First-principles data

the Σ97 (5 5 12)[1-10] symmetric tilt grain boundary in bcc Ta by r2SCAN (remark: not checked against measurements; may depend on the cell's size) => work of separation relative to the crystal's relaxed free surfaces 4.93 J/m^2